DFT results

Crystal & System & Functional & Remark & Mean reaction energy (from zero up to this coverage) [eV] \\
\hline
rearranged form of fluorinated rutile TiO2(110), with terminal F and bridging F, after replacing 5.2 O per nm² by 2 F each & reaction O(surface) + F2(g) → 2 F(surface) + 1/2 O2(g), 1.15 nm² surface cell & RPBE//r2SCAN+rVV10 & not checked against measurements; a rebuilt layer, which a real surface needn't reach; sensitive to the slab's thickness & -3.86 \\